Relaxed structures from a DFT study of Cu substituting for Co at the coincidence interface of Si-terminated CoSi2(111) with Si-terminated 3C-SiC(111)

They can include metastable forms and reference structures, such as a clean host or a free molecule. Learned potentials proposed many of the starting structures, and made any amorphous part.

A periodic cell (C52Co35CuSi124), relaxed in r2SCAN with the first 53 atoms held:
212
Lattice="11.2757 0 0 -5.6379 9.765 0 0 0 22.6216" pbc="T T T"
Co 0.56 2.131 0.224
Co 3.724 2.077 0.18
Co 7.621 2.184 0.18
Co 5.58 5.506 0.18
Co -4.067 8.218 0.224
Co 3.518 9.182 0.224
Co -1.726 5.23 0.847
Co 1.977 5.653 0.847
Co -0.24 8.648 0.847
Si 2.005 0.775 1.145
Si 9.608 1.346 1.145
Si 5.312 7.645 1.145
Si 5.624 1.184 1.162
Si 0.259 4.25 1.183
Si 3.857 4.306 1.162
Si 7.444 4.276 1.162
Si -2.081 7.419 1.183
Si 1.834 7.861 1.183
Si 0.004 0 19.827
Si 6.062 1.487 19.945
Si 0.769 2.977 19.949
Si 3.901 3.776 19.945
Si 6.963 4.503 19.945
Si -3.438 7.615 19.949
Si 2.681 8.939 19.949
Si 2.999 0.852 20.002
Si 9.044 2.169 20.002
Si -1.332 5.279 19.962
Si 1.738 5.97 19.962
Si 4.882 6.745 20.002
Si -0.395 8.283 19.962
C -0.994 3.494 20.524
C 2.13 4.197 20.493
C -3.062 5.826 20.493
C 3.115 7.154 20.524
C -2.11 8.883 20.524
C 0.944 9.508 20.493
C 9.593 0.386 20.564
C 1.181 1.268 20.564
C 4.352 2.074 20.629
C 7.309 2.729 20.629
C 5.264 4.963 20.629
C 0.004 6.51 20.604
C 6.151 8.112 20.564
Si 5.642 3.255 22.177
Si 0.004 0 22.281
Si 2.08 3.745 22.298
Si -3.429 6.095 22.298
Si 1.361 9.69 22.298
Si -1.45 3.329 22.35
Si 3.486 6.842 22.35
Si -2.024 9.36 22.35
Si 0.004 6.51 22.529
Si 0.164 2.14 2.622
Si 3.754 2.142 2.606
Si 7.556 2.172 2.608
Si 5.629 5.45 2.61
Si -3.854 8.561 2.623
Si 3.715 8.828 2.622
Si 1.885 5.366 2.994
Si -1.916 5.46 2.995
Si 0.063 8.701 2.993
Co 1.939 0.97 3.415
Co 5.676 1.122 3.434
Co 9.481 1.187 3.409
Co 3.791 4.295 3.437
Co 7.477 4.342 3.437
Co 5.523 7.609 3.409
Co -0.023 4.302 3.46
Co -1.885 7.649 3.458
Co 1.938 7.58 3.454
Si 3.796 0.026 4.319
Si 7.602 0.058 4.253
Si 1.907 3.165 4.258
Si 5.652 3.253 4.257
Si 9.371 3.265 4.315
Si 0.008 6.51 4.313
Si 3.779 6.477 4.311
Si 7.44 6.54 4.252
Si -5.631 9.763 4.288
Si 1.866 1.046 5.757
Si 5.661 1.067 5.753
Si 9.448 1.095 5.759
Si 0.026 4.336 5.779
Si 7.542 4.333 5.765
Si 3.774 4.368 5.755
Si -1.882 7.598 5.778
Si 1.893 7.61 5.771
Si 5.624 7.621 5.758
Co 5.65 3.246 6.533
Co -3.744 6.509 6.539
Co 1.901 9.763 6.546
Co -1.822 3.261 6.588
Co 1.9 3.258 6.564
Co 0.01 6.517 6.567
Co 3.75 6.541 6.59
Co -1.881 9.746 6.61
Co 0.014 -0.001 6.651
Si 3.78 2.166 7.112
Si 7.558 2.179 7.236
Si 5.639 5.431 7.225
Si 0.049 2.161 7.405
Si -1.857 5.423 7.357
Si 1.888 5.45 7.352
Si -3.773 8.642 7.398
Si 0.017 8.678 7.355
Si 3.768 8.709 7.405
Si 7.493 0.005 8.819
Si 1.922 3.347 8.832
Si 5.712 3.262 8.789
Si 7.553 6.436 8.82
Si 0.01 6.516 8.821
Si -1.755 3.249 8.853
Si 3.734 6.596 8.852
Si -1.942 9.64 8.864
Si -5.619 9.755 8.959
Co 5.621 5.421 9.441
Cu 3.793 2.123 9.499
Co 7.6 2.185 9.457
Co -1.784 5.372 9.78
Co 1.886 5.529 9.779
Co -0.075 8.646 9.765
Co 0.226 2.189 9.87
Co -3.816 8.494 9.859
Co 3.685 8.821 9.876
Si 5.764 1.105 10.187
Si 7.493 4.347 10.163
Si 0.088 4.357 10.215
Si 3.787 4.354 10.182
Si -1.889 7.501 10.212
Si 1.84 7.672 10.203
Si 2.015 0.922 10.332
Si 9.463 1.267 10.284
Si 5.487 7.496 10.283
Si 0.764 2.948 12.342
Si -1.363 5.29 12.269
Si 1.737 5.939 12.27
Si -3.467 7.629 12.335
Si -0.379 8.297 12.277
Si 2.699 8.945 12.343
Si 2.998 0.797 12.478
Si 6.059 1.49 12.47
Si 9.076 2.201 12.461
Si 3.896 3.773 12.458
Si 6.952 4.502 12.453
Si 4.83 6.762 12.464
Si 11.268 0 12.633
C 0 6.508 12.923
C -0.934 3.513 13.007
C 2.121 4.203 12.996
C -3.061 5.825 12.991
C 3.061 7.198 13.01
C -2.131 8.812 13.012
C 0.934 9.498 12.998
C 9.543 0.468 13.114
C 1.26 1.26 13.123
C 4.323 2.022 13.066
C 7.359 2.737 13.068
C 5.225 5.005 13.068
C 6.094 8.038 13.111
Si 0 6.509 14.845
Si -0.894 3.518 14.905
Si 2.142 4.248 14.907
Si -3.03 5.785 14.904
Si 3.038 7.231 14.907
Si -2.145 8.777 14.908
Si 0.886 9.494 14.909
Si 9.532 0.481 14.993
Si 1.284 1.267 14.997
Si 4.329 2.012 14.957
Si 7.369 2.745 14.957
Si 5.215 5.008 14.956
Si 6.092 8.017 14.99
C 4.782 0.253 15.544
C 8.664 4.015 15.544
C 0.416 4.764 15.514
C 3.467 5.495 15.545
C -1.719 7.021 15.514
C 1.304 7.741 15.515
C 7.797 0.985 15.568
C -0.462 1.767 15.558
C 2.591 2.518 15.568
C 5.638 3.254 15.566
C 6.523 6.261 15.565
C 4.337 8.483 15.554
C -3.878 9.278 15.556
Si -0.463 1.762 17.436
Si 5.639 3.255 17.45
Si 8.677 3.997 17.45
Si 0.418 4.765 17.421
Si -1.718 7.021 17.421
Si 1.304 7.743 17.422
Si 4.346 8.483 17.434
Si -3.879 9.285 17.435
Si 4.762 0.254 17.45
Si 7.795 0.968 17.458
Si 2.581 2.531 17.458
Si 3.479 5.514 17.45
Si 6.542 6.266 17.456
C 0.002 0 17.975
C 0.825 3.014 18.048
C -3.437 7.545 18.048
C 2.618 8.971 18.048
C 3.023 0.796 18.082
C 6.056 1.499 18.062
C 9.076 2.219 18.083
C 3.911 3.772 18.062
C 6.952 4.494 18.061
C -1.305 5.269 18.057
C 1.73 5.998 18.057
C 4.819 6.75 18.081
C -0.419 8.262 18.056

A periodic cell (C52Co35CuSi124), relaxed in r2SCAN with the first 53 atoms held:
212
Lattice="11.2757 0 0 -5.6379 9.765 0 0 0 22.6216" pbc="T T T"
Co 0.56 2.131 0.224
Co 3.724 2.077 0.18
Co 7.621 2.184 0.18
Co 5.58 5.506 0.18
Co -4.067 8.218 0.224
Co 3.518 9.182 0.224
Co -1.726 5.23 0.847
Co 1.977 5.653 0.847
Co -0.24 8.648 0.847
Si 2.005 0.775 1.145
Si 9.608 1.346 1.145
Si 5.312 7.645 1.145
Si 5.624 1.184 1.162
Si 0.259 4.25 1.183
Si 3.857 4.306 1.162
Si 7.444 4.276 1.162
Si -2.081 7.419 1.183
Si 1.834 7.861 1.183
Si 0.004 0 19.827
Si 6.062 1.487 19.945
Si 0.769 2.977 19.949
Si 3.901 3.776 19.945
Si 6.963 4.503 19.945
Si -3.438 7.615 19.949
Si 2.681 8.939 19.949
Si 2.999 0.852 20.002
Si 9.044 2.169 20.002
Si -1.332 5.279 19.962
Si 1.738 5.97 19.962
Si 4.882 6.745 20.002
Si -0.395 8.283 19.962
C -0.994 3.494 20.524
C 2.13 4.197 20.493
C -3.062 5.826 20.493
C 3.115 7.154 20.524
C -2.11 8.883 20.524
C 0.944 9.508 20.493
C 9.593 0.386 20.564
C 1.181 1.268 20.564
C 4.352 2.074 20.629
C 7.309 2.729 20.629
C 5.264 4.963 20.629
C 0.004 6.51 20.604
C 6.151 8.112 20.564
Si 5.642 3.255 22.177
Si 0.004 0 22.281
Si 2.08 3.745 22.298
Si -3.429 6.095 22.298
Si 1.361 9.69 22.298
Si -1.45 3.329 22.35
Si 3.486 6.842 22.35
Si -2.024 9.36 22.35
Si 0.004 6.51 22.529
Si 0.142 2.145 2.623
Si 3.731 2.149 2.608
Si 7.538 2.178 2.611
Si 5.606 5.457 2.61
Si -3.876 8.565 2.618
Si 3.695 8.832 2.623
Si 1.841 5.379 2.992
Si -1.95 5.471 2.989
Si 0.033 8.715 2.993
Co 1.913 0.976 3.411
Co 5.651 1.137 3.432
Co 9.458 1.19 3.413
Co 3.752 4.308 3.429
Co 7.449 4.351 3.435
Co 5.498 7.616 3.41
Co -0.065 4.309 3.45
Co 1.907 7.592 3.452
Co -1.909 7.656 3.457
Si 5.614 3.268 4.241
Si 7.409 6.547 4.244
Si 3.772 0.041 4.307
Si 11.257 0.008 4.286
Si 7.566 0.068 4.251
Si 1.873 3.176 4.252
Si 9.334 3.272 4.311
Si -0.022 6.516 4.309
Si 3.745 6.484 4.307
Si 1.836 1.074 5.753
Si 5.603 1.1 5.755
Si 9.395 1.103 5.76
Si -0.022 4.343 5.769
Si 7.503 4.35 5.759
Si 3.721 4.369 5.76
Si -1.908 7.601 5.762
Si 1.846 7.621 5.768
Si 5.568 7.629 5.752
Co 7.476 0.01 6.539
Co 1.845 3.266 6.546
Co 5.61 3.28 6.507
Co 7.49 6.529 6.531
Co -1.874 3.265 6.583
Co -0.03 6.521 6.567
Co 3.698 6.552 6.585
Co -1.916 9.749 6.583
Co 11.238 0.012 6.662
Si 3.744 2.181 7.218
Si 7.493 2.196 7.224
Si 5.591 5.446 7.226
Si -1.898 5.424 7.339
Si -3.786 8.677 7.257
Si -0.001 2.193 7.403
Si 1.838 5.443 7.358
Si -0.043 8.679 7.356
Si 3.689 8.724 7.394
Si 7.366 0.026 8.818
Si 1.877 3.333 8.832
Si 5.604 3.312 8.78
Si 7.536 6.444 8.791
Si -0.057 6.527 8.826
Si 3.643 6.609 8.838
Si -1.942 9.75 8.838
Si 11.126 0.086 8.941
Si -1.841 3.265 8.851
Co 3.741 2.184 9.432
Co 7.489 2.204 9.436
Co 5.579 5.517 9.451
Co -1.856 5.386 9.739
Co 1.835 5.534 9.78
Cu -3.944 8.626 9.786
Co -0.186 8.638 9.808
Co 0.127 2.207 9.883
Co 3.55 8.867 9.851
Si 5.628 1.151 10.157
Si 3.755 4.33 10.151
Si 0.023 4.376 10.21
Si 7.412 4.359 10.158
Si 1.744 7.679 10.206
Si 2.015 1.096 10.297
Si 9.343 1.311 10.299
Si -2.023 7.504 10.291
Si 5.318 7.561 10.264
Si 0.775 2.943 12.347
Si -1.333 5.267 12.299
Si 1.748 5.941 12.264
Si -0.361 8.31 12.268
Si 2.714 8.955 12.328
Si 3.907 3.769 12.445
Si -3.362 7.56 12.432
Si 3.002 0.796 12.477
Si 6.073 1.487 12.453
Si 9.097 2.195 12.48
Si 6.973 4.491 12.466
Si 4.853 6.76 12.46
Si 0.038 0.002 12.619
C 0.012 6.512 12.925
C -0.914 3.501 13.027
C 2.133 4.204 12.989
C -3.022 5.776 13.043
C 3.081 7.202 12.998
C -2.101 8.825 13.041
C 0.954 9.503 12.996
C 9.578 0.455 13.106
C 1.285 1.268 13.141
C 4.336 2.019 13.06
C 7.374 2.728 13.074
C 5.241 5.003 13.061
C 6.155 8.021 13.083
Si 0.013 6.51 14.848
Si -0.877 3.51 14.92
Si 2.155 4.247 14.903
Si -3.008 5.762 14.938
Si 3.053 7.23 14.897
Si -2.125 8.784 14.927
Si 0.903 9.496 14.905
Si 9.554 0.474 14.985
Si 1.301 1.27 15.004
Si 4.342 2.01 14.955
Si 7.382 2.738 14.962
Si 5.227 5.006 14.953
Si 6.12 8.012 14.98
C 0.429 4.763 15.516
C 3.479 5.494 15.541
C -1.705 7.02 15.524
C 1.319 7.741 15.511
C 4.36 8.476 15.544
C 4.802 0.257 15.553
C 7.816 0.98 15.567
C -0.447 1.761 15.564
C 2.607 2.521 15.572
C 5.65 3.253 15.565
C 8.68 4 15.564
C 6.539 6.255 15.568
C -3.863 9.279 15.561
Si -0.454 1.758 17.439
Si 5.647 3.254 17.449
Si 0.427 4.764 17.423
Si 3.487 5.514 17.448
Si -1.708 7.02 17.427
Si 1.314 7.742 17.419
Si 4.357 8.479 17.429
Si -3.872 9.284 17.438
Si 4.774 0.255 17.454
Si 7.806 0.965 17.457
Si 2.591 2.532 17.46
Si 8.686 3.989 17.461
Si 6.549 6.264 17.459
C 0.832 3.012 18.049
C 2.628 8.968 18.046
C -5.629 9.762 17.977
C 3.031 0.796 18.083
C 6.066 1.499 18.063
C 9.084 2.214 18.088
C 3.918 3.772 18.063
C 6.958 4.492 18.063
C -1.297 5.267 18.06
C 1.737 5.998 18.057
C 4.826 6.748 18.081
C -3.43 7.544 18.05
C -0.411 8.262 18.058

A periodic cell (C52Co35CuSi124), relaxed in r2SCAN with the first 53 atoms held:
212
Lattice="11.2757 0 0 -5.6379 9.765 0 0 0 22.6216" pbc="T T T"
Co 0.56 2.131 0.224
Co 3.724 2.077 0.18
Co 7.621 2.184 0.18
Co 5.58 5.506 0.18
Co -4.067 8.218 0.224
Co 3.518 9.182 0.224
Co -1.726 5.23 0.847
Co 1.977 5.653 0.847
Co -0.24 8.648 0.847
Si 2.005 0.775 1.145
Si 9.608 1.346 1.145
Si 5.312 7.645 1.145
Si 5.624 1.184 1.162
Si 0.259 4.25 1.183
Si 3.857 4.306 1.162
Si 7.444 4.276 1.162
Si -2.081 7.419 1.183
Si 1.834 7.861 1.183
Si 0.004 0 19.827
Si 6.062 1.487 19.945
Si 0.769 2.977 19.949
Si 3.901 3.776 19.945
Si 6.963 4.503 19.945
Si -3.438 7.615 19.949
Si 2.681 8.939 19.949
Si 2.999 0.852 20.002
Si 9.044 2.169 20.002
Si -1.332 5.279 19.962
Si 1.738 5.97 19.962
Si 4.882 6.745 20.002
Si -0.395 8.283 19.962
C -0.994 3.494 20.524
C 2.13 4.197 20.493
C -3.062 5.826 20.493
C 3.115 7.154 20.524
C -2.11 8.883 20.524
C 0.944 9.508 20.493
C 9.593 0.386 20.564
C 1.181 1.268 20.564
C 4.352 2.074 20.629
C 7.309 2.729 20.629
C 5.264 4.963 20.629
C 0.004 6.51 20.604
C 6.151 8.112 20.564
Si 5.642 3.255 22.177
Si 0.004 0 22.281
Si 2.08 3.745 22.298
Si -3.429 6.095 22.298
Si 1.361 9.69 22.298
Si -1.45 3.329 22.35
Si 3.486 6.842 22.35
Si -2.024 9.36 22.35
Si 0.004 6.51 22.529
Si 0.089 2.188 2.634
Si 3.691 2.195 2.606
Si 7.494 2.22 2.604
Si 5.564 5.495 2.607
Si -3.915 8.6 2.621
Si 3.653 8.867 2.629
Si -2.029 5.526 2.981
Si 1.755 5.463 2.996
Si -0.054 8.805 2.994
Co 1.864 1.028 3.401
Co 5.604 1.224 3.443
Co 9.401 1.241 3.406
Co -0.138 4.365 3.43
Co 3.672 4.383 3.405
Co 7.382 4.391 3.44
Co 5.452 7.655 3.403
Co -1.975 7.705 3.475
Co 1.823 7.671 3.458
Si 7.499 0.135 4.247
Si 1.809 3.241 4.241
Si 3.72 0.11 4.297
Si 11.204 0.06 4.253
Si 5.526 3.347 4.261
Si 9.264 3.329 4.306
Si -0.097 6.584 4.309
Si 3.673 6.564 4.298
Si 7.343 6.597 4.257
Si 9.289 1.196 5.744
Si 1.758 1.153 5.752
Si 5.514 1.202 5.762
Si -0.094 4.415 5.752
Si 7.396 4.429 5.755
Si 3.643 4.462 5.755
Si -2.003 7.7 5.776
Si 1.759 7.706 5.772
Si 5.493 7.715 5.754
Co 7.378 0.097 6.534
Co 1.774 3.359 6.529
Co 5.513 3.384 6.54
Co 7.402 6.606 6.55
Co 3.646 0.08 6.559
Co 11.125 0.123 6.573
Co 9.307 3.365 6.584
Co -0.114 6.596 6.57
Co 3.615 6.644 6.574
Si 7.397 2.278 7.222
Si -1.993 5.528 7.222
Si 3.643 2.258 7.263
Si 5.488 5.551 7.293
Si -3.905 8.802 7.306
Si -0.077 2.282 7.376
Si 1.77 5.528 7.361
Si -0.146 8.77 7.361
Si 3.609 8.822 7.375
Si 3.57 0.075 8.822
Si 7.26 0.117 8.81
Si 9.344 3.332 8.836
Si 1.798 3.419 8.822
Si 5.47 3.426 8.806
Si -0.127 6.613 8.818
Si 3.553 6.73 8.844
Si 7.304 6.673 8.815
Si 11.04 0.205 8.872
Co 7.38 2.306 9.43
Co 3.646 2.265 9.495
Co 5.422 5.667 9.561
Co -4.06 8.83 9.587
Cu -2.035 5.518 9.727
Co 0.024 2.353 9.81
Co 1.744 5.62 9.799
Co -0.29 8.685 9.816
Co 3.445 8.944 9.802
Si 5.533 1.2 10.165
Si 3.652 4.416 10.199
Si 7.219 4.445 10.175
Si 1.659 7.771 10.215
Si 5.321 7.806 10.233
Si 1.881 1.154 10.277
Si 9.261 1.384 10.274
Si -0.079 4.49 10.291
Si -2.266 7.736 10.306
Si 1.766 5.925 12.258
Si -0.352 8.301 12.269
Si 2.733 8.936 12.322
Si 0.797 2.901 12.358
Si -1.241 5.205 12.415
Si 4.894 6.704 12.415
Si 3.022 0.785 12.46
Si 6.095 1.467 12.456
Si 9.132 2.152 12.491
Si 3.919 3.747 12.457
Si 7.014 4.454 12.497
Si -3.312 7.491 12.47
Si -5.534 9.665 12.5
C 2.142 4.18 12.996
C 0.046 6.506 12.954
C 3.115 7.17 12.97
C -2.081 8.808 13.046
C 0.971 9.483 12.999
C 9.633 0.402 13.071
C 1.3 1.216 13.117
C 4.356 1.998 13.064
C 7.408 2.692 13.083
C -0.879 3.441 13.073
C 5.272 4.963 13.069
C -2.958 5.717 13.07
C 6.203 7.938 13.084
Si 2.168 4.224 14.906
Si 0.039 6.498 14.87
Si 3.08 7.205 14.881
Si -2.107 8.767 14.931
Si 0.923 9.478 14.905
Si 9.588 0.437 14.957
Si 1.316 1.234 14.982
Si 4.358 1.989 14.957
Si 7.405 2.709 14.97
Si -0.853 3.469 14.951
Si 5.249 4.98 14.959
Si -2.977 5.727 14.962
Si 6.146 7.968 14.968
C 0.445 4.744 15.527
C 3.496 5.471 15.537
C -1.684 7.003 15.534
C 1.347 7.725 15.513
C 4.385 8.445 15.535
C 4.82 0.238 15.556
C 7.846 0.952 15.561
C -0.424 1.723 15.566
C 2.617 2.494 15.566
C 5.669 3.228 15.569
C 8.703 3.968 15.583
C 6.564 6.222 15.578
C -3.847 9.251 15.555
Si -0.441 1.736 17.439
Si 0.438 4.751 17.429
Si 3.497 5.5 17.446
Si -1.696 7.01 17.433
Si 1.33 7.731 17.42
Si 4.371 8.463 17.422
Si -3.862 9.268 17.434
Si 4.785 0.243 17.455
Si 7.822 0.949 17.453
Si 2.598 2.516 17.454
Si 5.658 3.239 17.451
Si 8.697 3.971 17.472
Si 6.562 6.246 17.463
C 0.84 2.998 18.05
C 2.642 8.956 18.046
C -5.618 9.745 17.978
C 3.039 0.784 18.082
C 6.079 1.486 18.063
C 9.097 2.198 18.091
C 3.926 3.759 18.062
C 6.968 4.478 18.069
C -1.288 5.256 18.065
C 1.747 5.987 18.059
C 4.836 6.734 18.081
C -3.421 7.532 18.053
C -0.398 8.252 18.06

A slab (C52Co35CuSi124, net moment 1 μB), relaxed in r2SCAN with the first 53 atoms held:
212
Lattice="11.2757 0 0 -5.6379 9.765 0 0 0 33.52" pbc="T T F"
Si 0.004 0 13.895
Si 6.061 1.487 14.012
Si 0.769 2.977 14.017
Si 3.901 3.776 14.012
Si 6.963 4.503 14.012
Si -1.332 5.278 14.03
Si 1.738 5.97 14.03
Si -3.438 7.615 14.017
Si -0.395 8.283 14.03
Si 2.681 8.939 14.017
Si 2.999 0.852 14.07
Si 9.044 2.168 14.07
Si 4.882 6.745 14.07
C 9.593 0.386 14.632
C 1.181 1.268 14.632
C -0.994 3.494 14.591
C 2.13 4.197 14.561
C -3.062 5.826 14.561
C 3.115 7.154 14.591
C 6.151 8.112 14.632
C -2.11 8.883 14.591
C 0.944 9.508 14.561
C 4.352 2.074 14.696
C 7.309 2.729 14.696
C 5.264 4.963 14.696
C 0.004 6.51 14.671
Si 5.642 3.255 16.244
Si 0.004 0 16.348
Si -1.45 3.329 16.417
Si 2.08 3.745 16.365
Si -3.429 6.095 16.365
Si 3.485 6.842 16.417
Si -2.024 9.36 16.417
Si 1.361 9.69 16.365
Si 0.004 6.51 16.596
Co 0.56 2.131 16.913
Co 3.724 2.077 16.869
Co 7.621 2.183 16.869
Co 5.58 5.505 16.869
Co -4.067 8.218 16.913
Co 3.518 9.182 16.913
Co -1.726 5.23 17.536
Co 1.977 5.653 17.536
Co -0.24 8.648 17.536
Si 2.005 0.775 17.835
Si 9.608 1.346 17.835
Si 5.312 7.645 17.835
Si 5.624 1.184 17.851
Si 0.259 4.25 17.872
Si 3.857 4.306 17.851
Si 7.444 4.276 17.851
Si -2.081 7.419 17.872
Si 1.834 7.861 17.872
Si 3.037 0.752 6.504
Si 6.074 1.502 6.512
Si 9.109 2.252 6.502
Si 0.878 3.01 6.503
Si 3.914 3.759 6.513
Si 6.946 4.509 6.514
Si -1.298 5.26 6.499
Si 1.74 6.007 6.501
Si 4.777 6.758 6.506
Si -3.462 7.508 6.505
Si -0.429 8.263 6.5
Si 2.599 9.009 6.505
Si -5.638 9.764 6.504
C 9.538 0.496 7.091
C 1.301 1.254 7.091
C 4.338 2.002 7.103
C 7.377 2.754 7.103
C -0.861 3.506 7.087
C 2.179 4.259 7.102
C 5.214 5.01 7.108
C -3.026 5.757 7.104
C 0.006 6.51 7.09
C 3.041 7.257 7.092
C 6.081 8.011 7.093
C -2.161 8.764 7.091
C 0.868 9.514 7.103
Si 9.538 0.494 8.994
Si 1.3 1.259 8.994
Si 4.335 2.005 9.007
Si 7.377 2.75 9.007
Si -0.864 3.506 8.991
Si 2.174 4.264 9.006
Si 5.214 5.011 9.01
Si -3.023 5.756 9.007
Si 0.005 6.51 8.994
Si 3.04 7.258 8.994
Si 6.084 8.012 8.995
Si -2.161 8.765 8.994
Si 0.865 9.51 9.006
C 4.766 0.251 9.623
C 7.804 0.992 9.617
C -0.443 1.754 9.595
C 2.599 2.514 9.616
C 5.641 3.255 9.615
C 8.682 3.998 9.622
C 0.434 4.76 9.608
C 3.479 5.516 9.624
C 6.522 6.261 9.618
C -1.725 7.013 9.61
C 1.305 7.757 9.61
C 4.345 8.502 9.597
C -3.891 9.274 9.596
Si 4.756 0.255 11.525
Si 7.801 0.972 11.515
Si -0.453 1.754 11.487
Si 2.584 2.526 11.515
Si 5.642 3.255 11.508
Si 8.683 3.988 11.525
Si 0.426 4.761 11.507
Si 3.487 5.522 11.525
Si 6.54 6.268 11.516
Si -1.722 7.02 11.508
Si 1.308 7.75 11.508
Si 4.352 8.493 11.488
Si -3.887 9.284 11.487
C 0.004 0 12.04
C 3.019 0.794 12.146
C 6.059 1.499 12.123
C 9.085 2.214 12.145
C 0.829 3.007 12.113
C 3.913 3.772 12.123
C 6.954 4.494 12.123
C -1.302 5.266 12.13
C 1.734 6.001 12.13
C 4.822 6.758 12.146
C -3.442 7.547 12.114
C -0.421 8.263 12.131
C 2.625 8.977 12.113
Si 0.164 2.138 19.315
Si 3.755 2.138 19.296
Si 7.548 2.179 19.303
Si 5.612 5.445 19.303
Si -3.861 8.556 19.315
Si 3.704 8.83 19.316
Si 1.867 5.362 19.685
Si -1.933 5.461 19.686
Si 0.052 8.701 19.686
Co 1.945 0.96 20.084
Co 5.678 1.134 20.124
Co 9.476 1.199 20.084
Co 3.78 4.279 20.122
Co 7.445 4.344 20.133
Co 1.935 7.579 20.149
Co 5.5 7.605 20.084
Co -0.042 4.291 20.154
Co -1.9 7.654 20.16
Si 0.003 0 20.919
Si 7.59 0.062 20.939
Si 1.898 3.158 20.95
Si 7.424 6.539 20.941
Si 3.808 0.041 21.014
Si 5.633 3.251 20.992
Si 9.33 3.278 21
Si 3.768 6.445 20.995
Si -0.004 6.507 21.008
Si 1.89 1.052 22.433
Si 9.42 1.102 22.444
Si 5.613 7.6 22.443
Si 5.656 1.095 22.467
Si 0.001 4.323 22.494
Si 3.765 4.324 22.464
Si 7.494 4.336 22.486
Si -1.882 7.613 22.498
Si 1.894 7.592 22.485
Co 0.008 -0.001 23.219
Co 7.537 0.005 23.216
Co 1.886 3.226 23.233
Co 7.504 6.523 23.213
Co 3.78 0.018 23.282
Co 5.627 3.246 23.282
Co 9.385 3.262 23.255
Co 0.003 6.507 23.251
Co 3.758 6.486 23.255
Si -0.013 2.167 24.039
Si 3.756 2.168 24.035
Si -3.754 8.679 24.041
Si 3.767 8.669 24.022
Si 7.529 2.165 24.051
Si -1.884 5.436 24.054
Si 1.871 5.415 24.056
Si 5.644 5.433 24.051
Si 0.023 8.67 24.059
Si 1.855 3.26 25.538
Si 0.009 6.508 25.549
Si 3.757 6.507 25.547
Si 7.513 6.512 25.535
Si 1.888 9.762 25.53
Si 5.638 9.76 25.529
Si -1.878 3.251 25.555
Si 5.663 3.267 25.573
Si -1.872 9.732 25.566
Co 0.01 2.173 26.329
Co 7.512 2.173 26.341
Co -1.883 5.428 26.342
Co 1.878 5.399 26.349
Co 5.649 5.414 26.34
Co -3.748 8.677 26.33
Co 3.763 8.679 26.298
Co 0.003 8.679 26.353
Cu 3.757 2.168 26.537
Si 9.402 1.08 26.973
Si -0.024 4.346 27.003
Si 7.54 4.348 27.001
Si -1.873 7.575 27.003
Si 1.892 7.585 26.986
Si 5.639 7.595 26.973
Si 1.773 1.014 27.08
Si 5.752 1.018 27.092
Si 3.768 4.464 27.093
